According to PBE+D3(BJ), 2H-SiC (started as wurtzite) (remark: doubtful: it includes the strain energy of another functional's geometry) has an E − EZB of 3.43 meV/atom. According to DFT (PBEsol), 4H-ZnS (P63mc) (started as P63mc) has an E − EZB of 1.39 meV/atom. According to DFT (PBE), hexagonal ZnTe (P63mc) has an E − EZB of 6.81 meV/atom. At the DFT-LDA level, rock-salt InSb (Fm-3m) (remark: doubtful: it includes the strain energy of another functional's geometry) shows an E − EZB of 83.10 meV/atom. According to PBE+rVV10L, BN (P63/mmc) has an E − EZB of 1744 meV/atom. At the WC level, ZnSe (Fm-3m) (remark: doubtful: it includes the strain energy of another functional's geometry) shows an E − EZB of 256.5 meV/atom. According to DFT (PBE), BP (P63/mmc) (remark: doubtful: it includes the strain energy of another functional's geometry) has an E − EZB of 1231 meV/atom. At the LAK level, HgS (P63/mmc) (remark: doubtful: it includes the strain energy of another functional's geometry) shows an E − EZB of 298.2 meV/atom. According to DFT (r2SCAN), CdSe (Fm-3m) has an E − EZB of 106.6 meV/atom. According to WC, wurtzite CdTe (P63mc) (remark: doubtful: it includes the strain energy of another functional's geometry) has an E − EZB of 3.69 meV/atom.